compound & space group & case & theory & remark & result \\
\hline
F_O defect in a-In-Ga-Zn-O with a cation ratio of In:Ga:Zn = 2:2:1 & - & site mean & HSE06 + transition-state theory with r²SCAN prefactors & a learned potential made the glass; not checked against measurements; a lower hop is often missed; one hop doesn't show how mobile it is & log10 of the F hopping rate in s⁻¹ over the lowest barrier, charge state +1, at 100 °C -9.2; log10 of the F hopping rate in s⁻¹ over the lowest barrier, charge state +1, at 250 °C -2.8; log10 of the F hopping rate in s⁻¹ over the lowest barrier, charge state +1, at 400 °C 0.7 \\
4H-SiC & P63mc & interstitial C next to interstitial H, net spin 1 μB at charge 0 and 0 μB at charge -1, in a metastable form at charge -1 & HSE06 & such energies were too low in their lab check & vertical photoluminescence energy for electron capture at charge 0 0.12 eV; vertical defect-to-conduction-band transition energy, initial charge -1 0.79 eV; vertical emission energy for radiative capture of a hole by the defect in charge state -1 2.35 eV; vertical optical transition energy for hole ionization at q = 0 3.02 eV \\
gaseous MoCl3(PMe3)2 & - & name: trichlorobis(trimethylphosphine)molybdenum & binary-encounter-Bethe (BEB) theory on G0W0 levels//ωB97X-D3(BJ) & not checked against measurements & maximum total electron-impact ionization cross section 45.2 Å²; incident electron energy at maximum ionization cross section 66 eV \\
lone O adatom on the bare (010) face of NiSi (space group No. 62 in the Pnma setting, b shortest) & - & - & RPBE & not checked against measurements; probably depends on the cell's size; the thin slab distorts; the surface is metastable, as it has a lower form & adsorption energy relative to the free atom (negative = bound) -5.964 eV \\
a-In-Ga-O (cation ratio In:Ga = 1:5) & - & O atom (bonded to 3 Ga at 1.83 to 2.00 Å), sample 6, generated by quenching, no defect introduced & LAK on r²SCAN geometries & such values missed their lab check; a learned potential made the glass & ¹⁷O quadrupole coupling constant (C_Q) 5.58 MHz \\
zircon-type HfSiO4 & - & La_{Hf} defect, charge 0, spin 1/2, about C1 symmetry, nucleus: Hf with 8 O at 2.03 to 2.30 Å, 2.09 Å from the atom with the most spin & r²SCAN on HSE06 geometries & the defect's images may have set the spin's place & spin-up minus spin-down electron count in the atom's Voronoi cell -0.011 electrons \\
reaction 6 W(s) + (CH3)2NNH2(g) → 2 W2N(s) + 2 WC(s) + 4 H2(g) & - & - & optB88-vdW//rev-vdW-DF2 & not checked against measurements & reaction energy (electronic) -2.28 eV; ΔrG at 200 °C, pi = 1 bar for every gas -4.64 eV; ΔrG at 300 °C, pi = 1 bar for every gas -4.94 eV; ΔrG at 400 °C, pi = 1 bar for every gas -5.25 eV \\
monoclinic ZrO2 & P2_1/c, no. 14 & (O_{i}–Cl_{O}) defect complex, charge -2, spin 1/2, on the O site with 3 Zr at a mean 2.09 Å, about C1 symmetry, nucleus: Zr with 7 O at 2.05 to 2.28 Å, 5.63 Å from the atom with the most spin & PBEsol on HSE06 geometries & hardly checked against measurements for such a metal; the orbital term is left out, and may be large; the isotropic part lacks core polarization & axial hyperfine parameter b of ⁹¹Zr (defined by A∥ = a + 2b) 0.40 MHz \\